First-principles data

DFT (r2SCAN) predicts that a Bi substitutional on Zn (BiZn) in cubic Zn7MgSe8 [F-43m, #216] (alloy with ordered site occupancy, 4b crystallographic site with 4 adjacent selenium atoms, 2.47 Å away on average) has a bismuth Bader net charge at a total defect charge of +1 of 1.11 e.
r2SCAN+rVV10 gives Bi on Ga's site in zinc-blende GaSb [F-43m] a bismuth Bader net charge at a total defect charge of +2 of 0.18 e, a bismuth Bader net charge at a total defect charge of +1 of 0.24 e and a bismuth Bader net charge at a total defect charge of 0 of 0.32 e.
r2SCAN+rVV10 gives a Bi substitutional on Mo (BiMo) in 2H-molybdenum diselenide [P63/mmc, #194] (remark: this charge state isn't settled) a bismuth Bader net charge at a total defect charge of 0 of 1.06 e and a bismuth Bader net charge at a total defect charge of -1 of 1.04 e.